DFT results

When a (100)-oriented PtCo2 surface (#12) (slab thickness = 11.6 Å) is calculated with EAM (force field), the surface energy is 2.78 J/m2.
We ran hybrid DFT (HSE06) on a neutral vacant arsenic site (site 2 of 4) in Ga2In5As7 (#119) (calculated in a cell of 28 atoms) and found that its calculated largest Eg near the Fermi energy is 0.293 eV and its calculated occupied-unoccupied gap is 0.000 eV.
We ran hybrid DFT (HSE06) on VTa8N9 (#160) (near configuration) and found that its density of states N(E) averaged over approximately EF ± 0.4 eV is 0.031 states/eV per atom.
We ran optB88-vdW on a (11-20)-oriented surface of zinc monoselenide (ZnSe) (#160) (slab thickness = 4.0 Å) and found that its E_vac − E_VBM is 6.01 eV. In experiments on ZnSe (phase not stated), the ionisation energy is 6.82 eV (photothreshold).
We ran DFT (PBEsol) on HfZrW2C4 (C2/m) and found that its Debye temperature from elastic wave velocities is 609.4 K.
We ran r2SCAN+rVV10 on germanous oxide (GeO) (#29) and found that its hole eff. mass (directional harmonic avg.) is 1.042 m_0.
When a (11-20)-oriented ZrHf2N2 surface (#160) (slab thickness = 9.6 Å) is calculated with DFT (PBEsol), the density of states N(E) averaged over approximately EF ± 0.2 eV is 0.677 states/eV per atom.
We ran hybrid DFT (HSE06) on Ta3Ti (#123) and found that its density of states N(E) averaged over approximately EF ± 0.4 eV is 1.231 states/eV per atom.
We ran HISS on ordered In0.5Ga0.5O (#166) and found that its cell volume per atom is 12.3 Å^3/atom.
When GaLa2Ag3O6 (#12) is calculated with hybrid DFT (HSE06), the mean interatomic distance between gallium and its 6 nearest neighbouring atoms is 2.041 Å and the mean interatomic distance between lanthanum and its 6 nearest neighbouring atoms is 2.424 Å.
We ran DFT (PBEsol) on ScHfIrCo (F-43m) and found that its cell volume per atom is 15.9 Å^3/atom.
We ran DFT (PBEsol) on a (10-10)-oriented InZnSc surface (#189) (slab thickness = 19.7 Å) and found that its density of states N(E) averaged over approximately EF ± 0.2 eV is 0.764 states/eV per atom.
We ran r2SCAN+D3(BJ) on AlGa3Te2SSe (Cm) (remark: doubtful: it includes the strain energy of another functional's geometry) and found that its formation energy is -0.58 eV per atom.
When gold on the silver site (site 1 of 3) in Ag5Pt3 (#166) (site fraction 1/20) is calculated with DFT (r2SCAN), the substitutional energy is 0.00 eV.
When a neutral Sb vacancy in K4Ag2SbBi (Amm2) (32-atom cell, from the pure elements) is calculated with MACE-MPA-0 (machine-learned potential), the energy of formation is 2.24 eV.
We ran PET-OMAD-S (machine-learned potential) on Pb4Sn4Se2Te3S3 (C2/m) (remark: doubtful: the cell and its end members may not have kept one structure) and found that its energy relative to the composition-weighted average of Pb2Sn2SeTe3 and Pb2Sn2SeS3 in their Cmmm forms is 17.05 meV atom⁻¹.
We ran DFT (PBEsol) on yttrium on the zirconium site in Sn4Cu2ZrHf (#99) (site fraction 1/4) and found that its substitutional energy is -0.45 eV.
We ran hybrid DFT (HSE06) on silicon on the gallium site in ordered LaGa0.5Al2.5 (#38) (site fraction 1/4) and found that its density of states N(E) averaged over approximately EF ± 0.4 eV is 0.254 states/eV per atom.
When indium on the cadmium site (site 2 of 2) in Cd3BeO4 (#31) (site fraction 1/12) is calculated with hybrid DFT (HSE06) (remark: doubtful: it includes the strain energy of another functional's geometry), the substitutional energy is -0.51 eV.
When a (100)-oriented In2NbHf5 surface (#139) (slab thickness = 10.8 Å) is calculated with DFT (PBEsol), the density of states N(E) averaged over approximately EF ± 0.2 eV is 1.070 states/eV per atom.
We ran hybrid DFT (HSE06) on a neutral vacant tantalum site in Ta2NbTi2C5 (#166) (calculated in a cell of 40 atoms) and found that its density of states N(E) averaged over approximately EF ± 0.4 eV is 0.203 states/eV per atom.
We ran DFT (r2SCAN) on TaVCo (P4/nbm) and found that its cell parameter a is 5.895 Å, its c-axis lattice parameter is 9.623 Å, its theoretical density is 11.55 g/cc, its mean nearest-neighbour (NN) spacing is 2.451 Å and its mean interatomic distance between cobalt and its 10 nearest neighbouring atoms is 2.499 Å.
We ran PET-OMat-S (machine-learned potential) on In2MgSeSTe2 (#1) and found that its formation energy is -0.63 eV per atom.
When In2Pd3As (#36) is calculated with DFT (PBEsol), the density of states N(E) averaged over approximately EF ± 0.4 eV is 0.435 states/eV per atom.